Calculated properties

Within r2SCAN, the (211) face of cubic Sn7Ni3 [Im-3m] (NM calculation) is found to have a surface energy of 0.3 J/m2.